Task: estimate the r²SCAN result for Zn5Ga (Amm2, No. 38).
Answer: Fermi-level DOS projected onto Zn 3d orbitals (per eV per Zn atom) 0.007, Fermi-level DOS projected onto Ga 4s orbitals (per eV per Ga atom) 0.13 and Fermi-level DOS projected onto Ga 4p orbitals (per eV per Ga atom) 0.28

Task: estimate the r²SCAN result for BaMnCm2S5 (I4/mcm).
Answer: effective mass of electrons 0.82 m0

Q: What does r²SCAN give for BaZnGa3 (I4mm, No. 107)?
A: The bulk modulus B0 is 53 GPa.

Q: What does HSE give for Li2NpSe3 (Cmmm)?
A: The calculated minimum vertical gap between the valence and conduction bands is 1.79 eV.

Task: estimate the r²SCAN result for TaIr4Al5 (P4/mmm, No. 123).
Answer: bulk modulus B0 226 GPa

Q: What does r²SCAN give for RbNa2Au3P2 (R-3m)?
A: The effective mass of electrons is 0.25 m0.

Task: estimate the r²SCAN result for Fe2Ni5Ir (Pbam, No. 55).
Answer: Js 1.35 T and electron spin polarisation at εF -32 %

Task: estimate the r²SCAN result for Ti2Pt9Zn (P4/mmm, No. 123).
Answer: average Ti Bader charge 1.70 e, average Pt Bader charge -0.46 e and average Zn Bader charge 0.76 e

Q: What does r²SCAN give for Ti2V4As3N3 (C2/c, No. 15)?
A: The ΔEf is -1.08 eV per atom.

Q: What does r²SCAN give for Cs3PaF8 (C2/c, No. 15)?
A: The E_hull is 0.0 meV per atom, the E_coh per atom is 4.93 eV per atom, the ρ is 4.82 g/cm3 and the formation energy per atom including spin-orbit coupling is -3.651 eV per atom.

Q: What does r2SCAN+rVV10 give for CaEu2AsBr3 (P4/mmm, No. 123)?
A: The imaginary part of the dielectric constant due to interband transitions at 3 eV is 2.9 and the imaginary part of the dielectric constant due to interband transitions at 5 eV is 3.0.

Q: What does r2SCAN+rVV10 give for Cs4Hg3Br10 (I4/mmm, No. 139)?
A: The real part of the dielectric function at 633 nm is 4.9 and the Im(ε) at 633 nm is 0.76.

Task: estimate the r²SCAN result for SrNiPdIn5 (Imm2, No. 44).
Answer: imaginary part of the dielectric constant due to interband transitions at 0.5 eV 37, imaginary part of the dielectric constant due to interband transitions at 0.75 eV 42, imaginary part of the dielectric constant due to interband transitions at 1 eV 53, imaginary part of the dielectric constant due to interband transitions at 1.25 eV 43, imaginary part of the dielectric constant due to interband transitions at 1.5 eV 30 and imaginary part of the dielectric constant due to interband transitions at 2 eV 20

Task: estimate the r²SCAN result for ZrAuGa (P-6m2, No. 187).
Answer: number of 4p electrons per gallium atom in filled states 2.6 and normalized first moment of the occupied Ga 4p projected density of states about EF -3.20 eV

Q: What does r²SCAN give for YScSn (P4/nmm, No. 129)?
A: The plasma energy ħω_p is 2.22 eV, the rms electron group velocity at EF is 2.84 ×10⁵ m/s, the resistivity–mean free path product (ρλ) is 29.6 ×10⁻¹⁶ Ω m², the smallest principal plasma frequency is 2.05 eV, the ωp,max is 2.30 eV and the figure of merit ρλ along the optimal transport axis is 27.7 ×10⁻¹⁶ Ω m².

Q: What does r²SCAN give for CaPdScO4 (C2/c)?
A: The ⟨V_Bader⟩(Ca) is 11.8 Å^3, the ⟨V_Bader⟩(Pd) is 13.5 Å^3, the ⟨V_Bader⟩(Sc) is 8.4 Å^3 and the ⟨V_Bader⟩(O) is 13.7 Å^3.